Simulation summary

* cubic iridium [Fm-3m, #225], freestanding 3.08 nm (100) film, 16-layer slab at 300 K, current in the [011] direction: r2SCAN (remark: not checked against measurements) ballistic conductance per unit width 65.6 G₀/nm, ballistic conductance per unit cross-sectional area 1.65 ×10¹⁵ S/m², Sharvin conductance per unit area relative to the bulk value 0.822, σ/σ_bulk in the constant relaxation time approximation with τ = τ_bulk 0.701